compound & space group & system & method & remark & result \\
\hline
reactant complex (RC) for In(CH$_3$)$_3$ + HN(CH$_3$)$_2$ → In(N(CH$_3$)$_2$)(CH$_3$)$_2$ + CH$_4$ (protolysis, gas phase) & - & multiplicity: singlet & ωB97X-D3(BJ) & - & scissile In–C bond distance 2.17 Å; Mayer bond order for the indium–carbon bond that undergoes cleavage in the reaction 1.03; scissile H–N bond distance 1.01 Å; Mayer bond order for the hydrogen–nitrogen bond that undergoes cleavage in the reaction 0.96; indium–nitrogen distance for the bond that the reaction forms 2.38 Å; In-N Mayer bond order (bond formed by the reaction) 0.24 \\
the reaction SiHCl3* → SiCl3* + H* on Si-terminated Mo3Si(110) precovered with 11.8 N per nm² & - & 1.35 nm² cell & harmonic transition-state theory on rev-vdW-DF2 & this method missed its lab check on clean surfaces' barriers; the surface itself rearranges; the layer rearranges into a lower form than its reference; the layer rearranges into a higher form than its reference, and a lower one may exist; the layer has a lower arrangement that the search missed; counts from the reactant's rearranged layer; may include a further rebuilding of the surface & base-10 logarithm of the per-site reverse rate constant in s⁻¹ at 300 °C and unit coverages -3.8 \\
gas-phase protolysis Ni(CH2CHCH2)2 + CH3C(O)OH → Ni(CH2CHCH2)(CH3C(O)O) + CH3CHCH2 & - & - & transition-state theory with Eckart tunneling on r2SCAN-D4//ωB97X-D3(BJ) & the same calculation in ωB97M-V missed its lab check on rates & log₁₀[k$_∞$(100 °C)/(cm³ molec⁻¹ s⁻¹)] -15.7; log₁₀[k$_∞$(200 °C)/(cm³ molec⁻¹ s⁻¹)] -15.5; log₁₀[k$_∞$(300 °C)/(cm³ molec⁻¹ s⁻¹)] -15.4; log₁₀[k$_∞$(400 °C)/(cm³ molec⁻¹ s⁻¹)] -15.3 \\
reaction Ir(MeCp)(cod)* → Ir(cyclo[C(CH2)CHCHCHCH])(cod)* + H* on Ir(111) precovered with 3.7 NH per nm² & - & 1.61 nm² cell, cod: 1,5-cyclooctadiene & harmonic transition-state theory on r2SCAN+rVV10//rev-vdW-DF2 & the same calculation in rev-vdW-DF2 missed its lab check on clean surfaces' barriers; the layer has a lower arrangement that the search missed; the search may have missed a lower arrangement of the layer; any barrier to entering the layer is left out; may be too fast, as any rise to the separated fragments isn't counted & log10 of the probability of reaction per impinging gas molecule at 300 °C, provided the layer does not block it -3.0 \\
Si0.5Ge0.5(100), with OH on each dimer's Si and H on its Ge, on alternate sides of the row & - & recoil ejection of GeH from the surface, kick along the outward normal to the group GeH as a whole, which has 3 Ge-Si bonds to the surface and whose Ge lies 2.14 Å below the highest atom, 1.22 nm² cell at 0 K & r2SCAN molecular dynamics & not checked against measurements & threshold recoil energy (at which the Ge leaves as Ge) 8.37 eV \\
substitutional Hf at a top-layer Sc site of the Sc-terminated ScSi(010) surface & - & unit-cell axes c < a < b & BEEF-vdW on rescaled rev-vdW-DF2 geometries & the same calculation in rev-vdW-DF2 missed its lab check on pure metals; run without spin, though it may be magnetic & E$_f$(Hf_Sc) with respect to solid Hf and Sc 0.88 eV \\
silicon carbide & P6$_3$mc & phosphorus on the silicon sublattice at the Si core of a vacancy-type Frank partial, 4H polytype, b = 1/4[0001], line direction ⟨11-20⟩, fault plane (0001), lowest-energy core found, one defect every 12.3 Å along the line & dielectric-dependent r2SCAN hybrid on r2SCAN geometries & the same calculation in r2SCAN missed its lab check in Si & defect–dislocation interaction energy at defect charge q = +1, with attraction counted as positive 0.78 eV \\
wurtzite beryllium oxide & P6$_3$mc & tantalum interstitial, at the chemical-potential limit giving the lowest formation energy, Δμ(Ta) = 0 eV (elemental reference) & r2SCAN with HSE06 band edges & a lower state may be missing; an unsure finite-size correction; the guest may have taken a host atom's site; not checked against measurements & charge-state +4 formation energy (E$_F$ at the VB maximum) -3.75 eV; charge-state +3 formation energy (E$_F$ at the VB maximum) -0.85 eV \\
isolated Cr atom on Cl–Si(111) with one Cl bonded to every outermost Si atom & - & - & PBEsol & the same calculation in r2SCAN+rVV10 missed its lab check on barriers; the adatom is metastable, as it's lower once it enters or rearranges the surface & E$_a$ for hopping along the fast-diffusion direction 0.165 eV \\
La$_2$Si$_2$O$_7$ glass & - & reaction La-O + H2 → La-H + H-O of one molecule with one La-O bond, minimum over the sampled bonds of this type & rev-vdW-DF2 on r2SCAN+rVV10 geometries & the same calculation in r2SCAN+rVV10 missed its lab check on reaction energies; a learned potential made the glass; the search is unsure in glasses with a metal; the attacked bond doesn't fully break & reaction energy ΔE referenced to the isolated molecule and the bare glass, negative if favorable -0.13 eV \\
clean GaN(10-10) surface & - & ordered monolayer of the thiol C12H10S (R-SH → RS* + H*, R = biphenyl-4-yl, H* on a surface anion) & r2SCAN+rVV10 on rev-vdW-DF2 geometries & not checked against measurements; a small difference, which magnifies errors & ΔE per added molecule (2.43 → 3.04 molecules/nm², ΔE < 0 favorable) -3.2 eV; ΔE per added molecule (3.04 → 4.06 molecules/nm², ΔE < 0 favorable) -3.5 eV \\
*Si$_3$H$_8$ + *I → *SiH$_3$SiH$_2$SiH$_2$ + *HI on the mixed Si/Ti-terminated Ti$_5$Si$_3$(0001) surface & - & - & rev-vdW-DF2 & not checked against measurements; the program warned about an electronic state; an adsorbate has partly split & reaction energy with each species adsorbed separately 1.47 eV \\
solid Sr(C13H22N)2 (C13H22N has SMILES Cc1c(C)c(CCN(C)C)[c-](C)c1C) & - & molecular crystal, space group R-3c, Z = 6 in the primitive cell, hypothetical structure based on the Ba analogue & rev-vdW-DF2 & this method missed its lab check on differences between like compounds; this functional's sublimation energies depend on the pseudopotentials & static energy of sublimation ΔE$_{sub}$, phonons and molecular vibrations excluded 159.6 kJ mol⁻¹; approximate solid-to-gas enthalpy change at 298 K (static energy change − 2RT) 154.6 kJ mol⁻¹; energy cost of breaking up the lattice into free molecules without geometry relaxation 163.8 kJ mol⁻¹; molecular relaxation energy (gas-phase minimum minus isolated molecule at its crystal geometry) -4.2 kJ mol⁻¹ \\
amorphous InGaZnO_x (In/Ga/Zn molar ratio 1/4/1) & - & O atom (bonded to 1 In and 2 Ga; 2.55 Å from the defect) at an O vacancy holding one H (charge -1; as H on metal; the missing O was bonded to 3 Ga; nearest metals Ga at 1.6 Å, Ga at 1.7 Å, Ga at 2.1 Å, Ga at 3.4 Å and Ga at 3.5 Å) & HSE06 on r2SCAN geometries & such values missed their lab check; a learned potential made the glass; metals trap two of the electrons, and in HSE06 such forms are almost never as stable as charge +1 & ¹⁷O QCC (C_Q) 3.87 MHz \\
bare amorphous Al2O3 & - & reaction AlCl3(CO)* + CO(g) → AlCl3(CO)2* at a top Al atom (originally bonded to 3 O), 1.11 nm² cell & RPBE//r2SCAN+rVV10 & not checked against measurements; a state may be metastable; one patch of a glass that a learned potential made & reaction energy of the ligand uptake step 0.27 eV \\
GaN(0001) with an overlayer of Al$_2$O$_3$ & - & O atom (bonded to 1 H at 0.97 Å and 2 Al at 1.81 to 2.01 Å; bonded to the added H; 2.9 Å into the amorphous Al2O3 from the interface at the Ga face (0001) of GaN) at interstitial H (charge +1; 2.6 Å into the amorphous Al2O3 from the interface at the Ga face (0001) of GaN) in a stack & HSE06 & one small model of the interface; the glass has partly ordered & IAO-derived net atomic charge q(O) in the ground state -0.74 e \\
zinc-blende ZnS & F-43m & Ni on Zn's site, in the growth that favours it most, with chemical potentials relative to the elements of -0.14 eV for Ni and -1.1 eV for Zn & r2SCAN with HSE06 band edges & not checked against measurements & charge-state +1 formation energy (E$_F$ at the VB maximum) -0.02 eV; charge-state 0 formation energy (E$_F$ at the VB maximum) 0.46 eV; charge-state -1 formation energy (E$_F$ at the VB maximum) 2.73 eV; charge-state -2 formation energy (E$_F$ at the VB maximum) 6.50 eV; ΔH$_f$ (E$_F$ = E$_{VBM}$ + E$_g$/2) 0.46 eV \\
gaseous SiCl2(NEtMe) & - & name: dichloro(ethylmethylamido)silicon & G0W0@ωB97X-D3(BJ)//ωB97X-D3(BJ) & not checked against measurements & ionisation energy of occupied level 1, counted from the highest, degenerate levels grouped 8.0 eV; ionisation energy of occupied level 2, counted from the highest, degenerate levels grouped 9.4 eV; ionisation energy of occupied level 3, counted from the highest, degenerate levels grouped 10.0 eV; ionisation energy of occupied level 4, counted from the highest, degenerate levels grouped 11.6 eV; ionisation energy of occupied level 5, counted from the highest, degenerate levels grouped 11.9 eV; ionisation energy of occupied level 6, counted from the highest, degenerate levels grouped 12.2 eV \\
hexagonal WS$_2$ (2H, P63/mmc) with 6.25% I occupancy of the S site (2.3×10²¹ I atoms/cm³) & - & layered crystal in bulk form, neutral dopant superlattice, r2SCAN+rVV10 cell parameters of the undoped host, SOC excluded & HSE06 on r2SCAN+rVV10 geometries & not checked against measurements; its carriers are neither clearly free nor bound; the conduction band edge is ill-defined & ΔE$_C$ on doping, lowest sublevel of the split edge -0.678 eV; CB-edge spectral weight in the lowest split level 26 %; energy shift on doping of the second-lowest component of the split conduction band minimum -0.232 eV; CB-edge spectral weight in the 2nd-lowest split level 53 % \\
the reaction MoF6* → MoF5* + F* on Si-terminated tetragonal MoSi2(112) precovered with 7.3 H per nm² & - & 1.24 nm² cell & harmonic transition-state theory on r2SCAN+rVV10//rev-vdW-DF2 & the same calculation in rev-vdW-DF2 missed its lab check on clean surfaces' barriers; the surface itself rearranges; the layer rearranges into a higher form than its reference, and a lower one may exist; any barrier to entering the layer is left out; the saddle is mainly another motion than the bond's breaking; may be too fast, as any rise to the separated fragments isn't counted & log10 of the probability of reaction per impinging gas molecule at 300 °C, provided the layer does not block it 0.0 \\
zinc blende boron phosphide & - & substitutional iridium impurity at the boron site & r²SCAN & - & iridium Bader net charge at a total defect charge of +2 -0.41 e; iridium Bader net charge at a total defect charge of +1 -0.48 e; iridium Bader net charge at a total defect charge of 0 -0.54 e; iridium Bader net charge at a total defect charge of -1 -0.61 e \\
a single Au adatom on monolayer 1T-HfS2 & - & - & r2SCAN+rVV10 & this method missed its lab check on metal adatoms; may depend on the cell and k-mesh & adatom adsorption energy, E$_{ads}$ = E(slab+atom) − E(slab) − E(atom) -1.292 eV \\
parallel bilayer MoSi$_2$N$_4$ at the midpoint between the AbBcBbA BcCaCcB and AbBcBbA CaAbAaC stackings & - & under 2 GPa of vertical compressive stress, atomic planes lettered upward, capitals mark anions & optB86b-vdW & not checked against measurements & energy (enthalpy) relative to AbBcBbA BcCaCcB stacking 18.64 meV per unit cell; interlayer separation measured between the facing planes of atoms 2.898 Å \\
hydroxylated m-HfO$_2$(-111) termination (per nm²: 2.3 terminal OH, 2.3 μ-OH, 2.3 H$_2$O) & - & F atom (in C4F5; bonded to C; F-C 1.36 Å; one of 3 alike) of reacted hexafluorobutadiene (split into F (on Hf) and C4F5 (on O)), adsorbed at a surface density of 0.76 × 10¹⁴ per cm² & r2SCAN on r2SCAN+rVV10 geometries & other products may be lower & initial-state Bader charge of F (no core hole) -0.65 e; F Bader charge (core-hole state, incl. hole charge) 0.06 e; increase in the adsorbate's Bader electron population with the core hole (an overestimate of the charge transfer) 0.15; initial-state ΔBE(F 1s) range across like atoms (max − min) 0.49 eV \\